Calculated properties

gaseous TaO(OH)⁺, doublet, cation of: hydroxooxotantalum | ωB97X-D3(BJ) | harmonic frequency ω_1 (of 6 modes, lowest first): 270 cm^-1 | harmonic frequency ω_2 (of 6 modes, lowest first): 574 cm^-1 | harmonic frequency ω_3 (of 6 modes, lowest first): 583 cm^-1 | harmonic frequency ω_4 (of 6 modes, lowest first): 834 cm^-1 | harmonic frequency ω_5 (of 6 modes, lowest first): 1103 cm^-1 | harmonic frequency ω_6 (of 6 modes, lowest first): 3830 cm^-1
otherwise H-covered Ge(001)-2×1, with its top layer of Si, band of the twist of SiH2 bonded to two Ge (one mode per cell) at the reacting site before the step Cl* + H* → HCl(g) (with both atoms from the first of two neighbouring top atoms that aren't dimerised (SiH-Cl and SiH-H); each site atom also has an outer H), 2.6 nm² cell | GGA-PBEsol | vibrational frequency in the harmonic approximation: 572 cm^-1
gaseous SnF2Cl, name: chlorodifluorotin | ωB97X-D3(BJ) | harmonic frequency ω_1 (of 6 modes, lowest first): 120 cm^-1 | harmonic frequency ω_2 (of 6 modes, lowest first): 149 cm^-1 | harmonic frequency ω_3 (of 6 modes, lowest first): 176 cm^-1 | harmonic frequency ω_4 (of 6 modes, lowest first): 382 cm^-1 | harmonic frequency ω_5 (of 6 modes, lowest first): 624 cm^-1 | harmonic frequency ω_6 (of 6 modes, lowest first): 627 cm^-1
amorphous SiO2 with a surface OH density of 4.1 nm⁻², band of the O-H stretch of hydrogen-bonded OH bonded to Si (the higher in wavenumber of 2 such; one mode per cell) at the reacting site before the step O-H* + O-SiH3* → (O)2SiH2* + H2 (earlier: SiH3(NiPr2) binds at O-H and loses NiPr2 as HNiPr2), 1.5 nm² cell | rev-vdW-DF2 (remark: such values missed their lab check in r2SCAN+rVV10; one small patch, and a learned potential made the glass) | vibrational frequency in the harmonic approximation: 3511 cm^-1